r²SCAN+rVV10 predicts that a freestanding (112)-oriented tetragonal HfO2 (P42/nmc) thin film with a thickness of 8 cation layers (indexed on a 3.6 × 3.6 × 5.2 Å cell, with 4 H2O taken up on each face per 36 Å² cell) (remark: not checked against measurements; it may have no barrier to the lower form; only metastable) has a mean bond distance from surface O to its 3 nearest-neighbor cations of 2.06 Å, a mean Bader charge of 3-coordinate oxygen at the surface of -1.31 e, an avg. M–OH bond length (surface OH, bound to 1 cation) of 2.01 Å, an average Bader charge on surface OH species coordinated to 1 metal atom of -0.67 e, a ⟨dM–OH⟩ for surface μ_2-OH of 2.16 Å and an average Bader charge of surface OH bonded to 2 cations of -0.69 e.
r²SCAN+rVV10 gives a freestanding (101)-oriented tetragonal Hf0.5Zr0.5O2 (P42/nmc) thin film with a thickness of 5 cation layers (indexed on a 3.6 × 3.6 × 5.2 Å cell, Hf and Zr in alternate planes, with 3 H2O taken up on each face per 45 Å² cell) (remark: not checked against measurements; it may have no barrier to the lower form; sensitive to the arrangement of H; only metastable) an average M–O_3c bond length at the lower-vacuum-level surface of 2.12 Å, a mean Bader partial charge of O with cation coordination number 3 at the lower-vacuum-level termination of -1.31 e, an average M–O_4c bond length at the lower-vacuum-level surface of 2.25 Å, a mean Bader partial charge of O with cation coordination number 4 at the lower-vacuum-level termination of -1.34 e, an average cation–OH bond length for OH coordinated to 1 cation on the lower-vacuum-level face of 2.06 Å and an atoms-in-molecules (AIM) charge averaged over OH species bonded to 1 cation on the face with the lower-lying vacuum level of -0.67 e.
r²SCAN+rVV10 predicts that a freestanding (011)-oriented ZrO2 thin film 8 cation layers thick, cut from the ferroelectric orthorhombic Pca2_1 phase (polar axis c, with 2 × (F⁻ added on the positive face and O replaced by F on the negative face) per 38 Å² cell) (remark: not checked against measurements; it may have no barrier to the lower form; only metastable) has a ⟨dM–O⟩ for μ_3-O at the negative polar surface of 2.14 Å and a Bader charge averaged over O atoms bound to 3 cations on the face with negative polarization charge of -1.30 e.